Computed values

Crystal; Symmetry; Theory; Remark; net magnetic moment μ [μB per atom]
SrNi3O4; Cmmm; r²SCAN-L; -; 0.2
MnFe3Ni12; P4/mmm; HISS; -; 1.5
MnVCl4I2; C2/m; r²SCAN+rVV10; -; 0.8
La2MnO4; Fmmm; GGA-PBEsol; doubtful: it relaxed to a cell whose proportions differ from the given one's by over 8%; 0.5